Computed values

1. MgCu2SiS4 (space group I-42m), +2.25% biaxial strain in the (001) plane: r²SCAN+D3(BJ) E_strained − E_unstrained 5.531 meV per atom, mean in-plane stress (negative in compression) 2.130 GPa